Calculated properties

With r2SCAN, we obtain for Al incorporated on the Zr sublattice paired with Si incorporated on the Zr sublattice in m-ZrO2 (charge -1, atom: O with 1 Si at 1.66 Å, 1 Al at 1.98 Å and 1 Zr at 2.19 Å, 1.7 Å from the defect) a net Bader charge on O in the ground state of -1.56 e and a shift in the QTAIM atomic charge of O from its value in the defect-free crystal of -0.26 e.